At the r²SCAN+rVV10 level, the ligand transfer F* + SiHCl(CH3)2 → H* + SiFCl(CH3)2, which hands H to a top Zr atom (originally bonded to 6 F) on β-ZrF4 (100) surface (1.54 nm² cell) (remark: not checked against measurements) shows an adsorption energy before reaction (negative if bound) of -0.70 eV, an energy of reaction between the separated reactants and the separated products of 1.00 eV, a reaction energy before product desorption, relative to the separated reactants of -0.14 eV and a desorption energy of the product molecule of 1.14 eV.

At the rev-vdW-DF2//r²SCAN+rVV10 level, the reaction Si3H8(g) → Si2H5* + SiH3* (dissociative adsorption; Si2H5 goes to the Ge atom and SiH3 to the Sn atom) at the two atoms of one dimer (bare Ge and bare Sn) on otherwise H-passivated Ge(001)-2×1 surface (2.56 nm² cell) (remark: not checked against measurements) shows an adsorption energy before reaction (negative if bound) of -0.53 eV and a reaction energy at the most stable site found, from separated reactants to product of -1.56 eV.

According to rev-vdW-DF2//r²SCAN+rVV10, the etch step H2O2(g) → H2O (near the surface, with no covalent bond to it) + O (on the site's own Si and its neighbour Si), with the surface's Si-Si (the named bond) parted (the first reaction of H2O2 near the Si-Si chain bond of (*Si)(*SiH)2SiF) on H-terminated Si(110) (one H per surface Si atom) (1.25 nm² cell) (remark: not checked against measurements) has a reactant adsorption energy (negative if bound) of -0.26 eV and an energy of reaction (infinitely separated reactants to product) of -4.75 eV.

At the RPBE//r²SCAN+rVV10 level, the reaction AlMe3 → AlMe2* + Me* (dissociative adsorption) on clean (111) surface of Pd (1.05 nm² cell) (remark: not checked against measurements; its electronic state is in doubt) shows an adsorption energy before reaction (negative if bound) of -0.54 eV and an E_rxn (product vs. separated reactants) of -0.83 eV.

At the HSE06-D3(BJ)//r²SCAN+rVV10 level, the reaction OH* + MeOH → OMe* + H2O (surface group's replacement) on hydroxylated monoclinic HfO2(-111), with 2.3 terminal OH and 2.3 bridging OH per nm² (1.31 nm² cell) (remark: not checked against measurements) shows a reactant adsorption energy (negative if bound) of -1.40 eV, a net energy change from isolated reactants to isolated products of 0.01 eV, a ΔE (separated reactants → adsorbed products, before desorption) of -1.02 eV and a desorption energy of the gaseous byproduct of 1.03 eV.

At the HSE06-D3(BJ)//r²SCAN+rVV10 level, the reaction O-Cr(C5H5)* + H2O → O-Cr(OH)* + CpH (co-reactant's ligand exchange; following O-H* + CrCp2 → O-Cr(C5H5)* + CpH; the grafted Cr is bonded to one O and one OH of the surface) on alpha-cristobalite SiO2 (101) surface, single silanol coverage 4.9 /nm² (1.63 nm² cell) (remark: not checked against measurements) shows an adsorption energy before reaction (negative if bound) of -0.83 eV, an E(separated products) − E(separated reactants) of 0.70 eV, a reaction energy ΔE, separated reactants → adsorbed products (before desorption) of -0.47 eV and a desorption energy E_des (gaseous product) of 1.17 eV.

At the rev-vdW-DF2//r²SCAN+rVV10 level, the etch step (*Ge)2GeCl2 + HCl(g) → (*Ge)GeCl3 + *GeH (HCl breaking the Ge-Ge back bond; once the site has reacted with 1 HCl) on H-terminated Ge(111) (one H per surface Ge atom) (1.25 nm² cell) (remark: not checked against measurements) shows a reactant adsorption energy (negative if bound) of -0.26 eV and an energy of reaction (infinitely separated reactants to product) of -0.01 eV.

According to RPBE//r²SCAN+rVV10, the reaction N-Ta(NMe2)4* + N2H4 → N-Ta(NMe2)3(NHNH2)* + HNMe2 (co-reactant's ligand exchange; following N-H* + Ta(NMe2)5 → N-Ta(NMe2)4* + HNMe2; the grafted Ta is bonded to one NH of the surface) on β-Si3N4(0001) with 6.0 NH2 and 6.0 NH per nm² (1.50 nm² cell) (remark: not checked against measurements) has a reactant adsorption energy (negative if bound) of 0.19 eV, a net energy change from isolated reactants to isolated products of 0.31 eV, a ΔE from infinitely separated reactants to infinitely separated products for the best of the sites tested of -0.67 eV, a ΔE (separated reactants → adsorbed products, before desorption) of 1.27 eV and a desorption energy of the gaseous byproduct of -0.96 eV.

According to RPBE//r²SCAN+rVV10, the etch step CH3Cl(g) → CH3 (on 3 Ni) + Cl (on 3 Ni) (CH3Cl breaking its C-Cl bond) on adsorbate-free Ni(111) (0.83 nm² cell) (remark: not checked against measurements) has an adsorption energy before reaction (negative if bound) of 0.18 eV and a product energy with respect to the separated reactants of -0.82 eV.

At the HSE06-D3(BJ)//r²SCAN+rVV10 level, the reaction O-H* + SnCl2 → O-SnCl* + HCl (first ligand exchange) on hydroxylated rutile SnO2(110), with 4.7 terminal OH and 4.7 bridging OH per nm² (1.29 nm² cell) (remark: not checked against measurements; other bonds change too; sensitive to the slab's thickness) shows an adsorption energy before reaction (negative if bound) of -1.50 eV.

At the RPBE//r²SCAN+rVV10 level, the reaction B(C2H5)3(g) → B(C2H5)2* + C2H5* (dissociative adsorption; B(C2H5)2 goes to the N atom and C2H5 to the Al atom) at two bonded surface atoms (bare Al and bare N) on clean AlN(10-10) (1.23 nm² cell) (remark: not checked against measurements) shows a reactant adsorption energy (negative if bound) of -0.15 eV and an energy change on forming the product from the separated reactants of -0.59 eV.

At the HSE06-D3(BJ)//r²SCAN+rVV10 level, the reaction C2H2(g) → C2H2* (addition to dangling bonds; one C atom bonds to each site) at two top atoms that face each other across a trough (bare C and bare C) on otherwise H-terminated diamond (110) surface (1.07 nm² cell) (remark: not checked against measurements) shows an adsorption energy before reaction (negative if bound) of -0.28 eV and an E_rxn (product vs. separated reactants) of -4.98 eV.

At the HSE06-D3(BJ)//r²SCAN+rVV10 level, the reaction Ga(CH3)3(g) → Ga(CH3)2* + CH3* (dissociative adsorption; Ga(CH3)2 goes to the As atom and CH3 to the Ga atom) at two bonded surface atoms (bare Ga and bare As) on clean (110)-oriented In0.5Ga0.5As surface (1.46 nm² cell) (remark: not checked against measurements; one random arrangement of the alloy) shows an adsorption energy before reaction (negative if bound) of -1.20 eV and an E_rxn (product vs. separated reactants) of -1.56 eV.

At the HSE06-D3(BJ)//r²SCAN+rVV10 level, the etch step CF4(g) → CF3 (on 1 O) + F (on 1 W) (CF4 breaking its C-F bond) on bare monoclinic WO3(001) (1.08 nm² cell) (remark: not checked against measurements) shows an adsorption energy before reaction (negative if bound) of -0.25 eV and a product energy with respect to the separated reactants of -0.01 eV.

According to ωB97M-V//r²SCAN+rVV10, the reaction OH* + NH3 → NH2* + H2O (surface group's replacement) on β-Ga2O3(010), hydroxylated, terminal OH 5.8 nm⁻², bridging OH 5.8 nm⁻² (1.37 nm² cell) (remark: not checked against measurements) has an adsorption energy before reaction (negative if bound) of -1.14 eV, an E(separated products) − E(separated reactants) of 0.33 eV, a reaction energy ΔE, separated reactants → adsorbed products (before desorption) of -0.23 eV and a desorption energy E_des (gaseous product) of 0.56 eV.

At the HSE06-D3(BJ)//r²SCAN+rVV10 level, the ligand transfer F* + AlCl(CH3)2 → CH3* + AlFCl(CH3), which hands CH3 to a top Hf atom (originally bonded to 6 F; already with 2 CH3 in place of as many F) on (100) surface of HfF4 (1.52 nm² cell) (remark: not checked against measurements) shows an adsorption energy before reaction (negative if bound) of -1.51 eV and a reaction energy ΔE = E(separated products) − E(separated reactants), lowest-energy surface structure found of 1.11 eV.

At the r²SCAN+rVV10 level, the etch step *Ga + *SbH2 + HCl(g) → *Ga-Cl + SbH3(g) (HCl turning SbH2 into SbH3; once the site has reacted with 2 HCl) on uncovered GaSb (110) crystal face (1.58 nm² cell) (remark: not checked against measurements) shows a reactant adsorption energy (negative if bound) of -0.43 eV, a net energy change from isolated reactants to isolated products of 0.88 eV, a reaction energy E_rxn (separated reactants to separated products, best of the sites sampled) of -0.18 eV and an energy of the adsorbed products relative to the separated reactants of 0.08 eV.

At the r²SCAN+rVV10 level, the reaction H2O(g) → OH* + H* (dissociative adsorption) at two atoms of one trimer (bare As and bare As) on clean GaAs (111)B substrate with the (2×2) surface structure (1.66 nm² cell) (remark: not checked against measurements) shows an adsorption energy before reaction (negative if bound) of -0.26 eV.

At the RPBE//r²SCAN+rVV10 level, the ligand transfer F* + SiCl(CH3)3 → Cl* + SiF(CH3)3, which hands Cl to a top Al atom (originally bonded to 5 F) on α-AlF3(01-12), five-coordinated site (1.92 nm² cell) (remark: not checked against measurements) shows an adsorption energy before reaction (negative if bound) of -0.04 eV and a reaction energy before product desorption, relative to the separated reactants of 0.23 eV.

According to HSE06-D3(BJ)//r²SCAN+rVV10 with a CCSD(T) cluster correction, the etch step (*Ge)2(*SiH)Ge• + HCl(g) → (*Ge)2(*SiH)GeCl + H(g) (the dangling bond taking Cl from HCl) on H/Si0.5Ge0.5(100)-(2×1) at a coverage of one H on each dimer atom (1.22 nm² cell) (remark: not checked against measurements; one random arrangement of the alloy) has a reactant adsorption energy (negative if bound) of -0.18 eV, a net energy change from isolated reactants to isolated products of 0.81 eV, an energy of the adsorbed products relative to the separated reactants of 0.83 eV and a desorption energy E_des of the volatile product of -0.02 eV.

According to rev-vdW-DF2//r²SCAN+rVV10, the reaction NH2* + N2H4 → NHNH2* + NH3 (surface group's replacement) on GaN(10-10) passivated with NH2 on Ga and H on N, one on each top-layer atom (0.99 nm² cell) (remark: not checked against measurements) has an adsorption energy before reaction (negative if bound) of -0.53 eV, an E(separated products) − E(separated reactants) of -0.01 eV, an E_rxn at the most stable site found (separated products vs. separated reactants) of -0.22 eV, a reaction energy ΔE, separated reactants → adsorbed products (before desorption) of -0.37 eV and a desorption energy E_des (gaseous product) of 0.35 eV.

At the HSE06-D3(BJ)//r²SCAN+rVV10 level, the reaction Zn(C2H5)2(g) → ZnC2H5* + C2H5* (dissociative adsorption; ZnC2H5 goes to the As atom and C2H5 to the In atom) at a threefold atom at the trench's edge and the dimer atom that it bears (bare In and bare As) on clean InAs(001)-β2(2×4) (2.96 nm² cell) (remark: not checked against measurements) shows an adsorption energy before reaction (negative if bound) of -1.25 eV and an E_rxn (product vs. separated reactants) of -1.42 eV.

According to RPBE//r²SCAN+rVV10, the ligand transfer F* + SiBr4 → Br* + SiFBr3, which hands Br to a top Al atom (originally bonded to 4 F and 2 O) on amorphous form of AlOF (1.39 nm² cell) (remark: not checked against measurements; one site of one small amorphous model; the starting site has a lower form) has an adsorption energy before reaction (negative if bound) of 0.12 eV, an energy of reaction between the separated reactants and the separated products of 0.04 eV and a reaction energy before product desorption, relative to the separated reactants of 1.38 eV.

According to r²SCAN+rVV10, the reaction O-SiH3* + H2O → O-SiH2(OH)* + H2 (co-reactant's ligand exchange; following O-H* + SiH3(NiPr2) → O-SiH3* + HNiPr2; the grafted Si is bonded to one O of the surface) on hydroxylated α-Al2O3 (0001) with a bridging OH density of 15.3 nm⁻² (1.37 nm² cell) (remark: not checked against measurements) has a reactant adsorption energy (negative if bound) of -0.68 eV, a net energy change from isolated reactants to isolated products of -1.22 eV, a ΔE (separated reactants → adsorbed products, before desorption) of -1.30 eV and a desorption energy of the gaseous byproduct of 0.08 eV.

According to r²SCAN+rVV10, the ligand transfer O* + Hacnac → O-H* + acnac* (acnac = 4-iminopent-2-en-2-olate), which hands acnac to a top Y atom (originally bonded to 5 O) on (111)-oriented bixbyite Y2O3 with a clean surface (1.94 nm² cell) (remark: not checked against measurements) has an adsorption energy before reaction (negative if bound) of -1.92 eV.

At the ωB97M-V//r²SCAN+rVV10 level, the ligand transfer O* + TiF4 → O-TiF3* + F*, which hands F to a top Mg atom (originally bonded to 5 O) on MgO(100) at zero adsorbate coverage (1.41 nm² cell) (remark: not checked against measurements) shows an adsorption energy before reaction (negative if bound) of -2.37 eV and a product energy with respect to the separated reactants of -0.02 eV.

At the HSE06-D3(BJ)//r²SCAN+rVV10 level, the reaction O-H* + Ti(OiPr)4 → O-Ti(OiPr)3* + iPrOH (first ligand exchange) on hydroxylated monoclinic ZrO2(-111), with 2.3 terminal OH, 2.3 bridging OH and 2.3 H2O per nm² (1.33 nm² cell) (remark: not checked against measurements) shows an adsorption energy before reaction (negative if bound) of -2.72 eV, an E(separated products) − E(separated reactants) of -1.17 eV, an E_rxn at the most stable site found (separated products vs. separated reactants) of -2.44 eV, a reaction energy ΔE, separated reactants → adsorbed products (before desorption) of -2.02 eV and a desorption energy E_des (gaseous product) of 0.85 eV.

At the HSE06-D3(BJ)//r²SCAN+rVV10 level, the reaction O-InMe2* + OH → O-InMe(OH)* + Me (ligand's substitution by a radical; following O-H* + InMe3 → O-InMe2* + CH4; the grafted In is bonded to one O and one OH of the surface) on hydroxylated bixbyite In2O3(111) surface with a bridging OH density of 3.4 nm⁻² (1.78 nm² cell) (remark: not checked against measurements; the surface has already gained unpaired spins) shows an adsorption energy before reaction (negative if bound) of -1.01 eV.

According to rev-vdW-DF2//r²SCAN+rVV10, the etch step CH2F2(g) → CH2F (on 1 O) + F (on 1 Ge) (CH2F2 breaking its C-F bond) on bare (110)-oriented rutile GeO2 surface (1.07 nm² cell) (remark: not checked against measurements; sensitive to the slab's thickness) has a reactant adsorption energy (negative if bound) of -0.63 eV and an energy of reaction (infinitely separated reactants to product) of -1.71 eV.

According to rev-vdW-DF2//r²SCAN+rVV10, the ligand transfer F* + Al(NMe2)3 → NMe2* + AlF(NMe2)2, which hands NMe2 to a top Li atom (originally bonded to 5 F) on (100) surface of LiF (1.18 nm² cell) (remark: not checked against measurements) has an adsorption energy before reaction (negative if bound) of -1.14 eV and a reaction energy ΔE = E(separated products) − E(separated reactants), lowest-energy surface structure found of 1.79 eV.

According to RPBE//r²SCAN+rVV10, the etch step CCl4(g) → CCl3 (on 1 Ag) + Cl (on 3 Ag) (CCl4 breaking its C-Cl bond) on bare Ag(111) (1.15 nm² cell) (remark: not checked against measurements) has an adsorption energy before reaction (negative if bound) of 0.41 eV and a product energy with respect to the separated reactants of -0.07 eV.

At the r²SCAN+rVV10 level, the ligand transfer O* + SF4 → O-SF3* + F*, which hands F to a top Ni atom (originally bonded to 5 O) on NiO(100) at zero adsorbate coverage (1.38 nm² cell) (remark: not checked against measurements) shows an adsorption energy before reaction (negative if bound) of -1.16 eV and a product energy with respect to the separated reactants of -0.83 eV.